EAM (force field) gives the (100) surface of TaNiAl2 (space group I-4m2) (9.4 Å film) a surface energy of 1.30 J/m².